With r2SCAN-D4//ωB97X-D3(BJ), we obtain for the dissociation of FeOF2 into FeF2 and O in the gas phase (remark: not checked against measurements; the double hybrid and the other functionals disagree) a D_0 of 3.21 eV. With r2SCAN-D4//ωB97X-D3(BJ), we obtain for the gas-phase dissociation hmds → (CH3)3SiN + SiMe3 (parent molecule: bis(trimethylsilyl)aminyl radical) (remark: not checked against measurements) a D_0 of 4.27 eV. Calculations on the gas-phase dissociation Mo(NH2)3 → Mo(NH2)2 + NH2 with CCSD(T)//ωB97X-D3(BJ) (remark: not checked against measurements) yield a D_0 of 3.58 eV. Calculations on the dissociation of OsOF3 into OsOF2 and F in the gas phase with CCSD(T)//ωB97X-D3(BJ) (remark: not checked against measurements; some of this molecule's thresholds have a large triples correction) yield a D_0 of 3.51 eV.